* Ca3MnPtO6 (R-3c): PBE+U magnetization M 0.00 μ_B/atom
* Sr2HfRuO6 (C2/m), +4.5% biaxial strain in the (001) plane, other dimensions held: vdW-DF-cx magnetization M 0.20 μ_B/atom